First-principles data

LDA predicts that MgZnO2 (Cm) (remark: doubtful: it includes the strain energy of another functional's geometry) has an energy relative to the C2/m ordering of -3.783 meV/atom.